cubic boron arsenide (F-43m), arsenic–boron divacancy by DFT (r2SCAN) (remark: v_As–v_B can rearrange into a lower defect; v_As(+1) can rearrange into a lower defect) -> pairing energy for Va_As^{+} + Va_B^{0} → (Va_As–Va_B)^{+} (energy cost of separating the pair) 1.79 eV, pairing energy for Va_As^{+} + Va_B^{-} → (Va_As–Va_B)^{0} (energy cost of separating the pair) 2.35 eV